Computed values

PBEsol+D3 run on Cu2O [Pn-3m], +4.5% shear strain between [110] and [001] finished: theoretical smallest direct gap = 0.434 eV; vs measured: unstrained Cu2O (Pn-3m): band gap = 2.2 eV (0 K)
r2SCAN+D3(BJ) run on C₅₂H₃₂N₆ [P1̄, triclinic], at 1 GPa (remark: doubtful: the cell isn't fully relaxed) finished: theoretical smallest direct gap = 1.536 eV